Calculated properties

crystal; space group; theory; reflectance trough wavelength [nm]; reflectivity at the dip wavelength [%]
monoclinic Sc1 Sn1 Te3; P21/m, monoclinic; r²SCAN+rVV10; 690; 37
trigonal Al2 Cu1 Hf2 Pd3; P3m1, trigonal; r²SCAN; 670; 34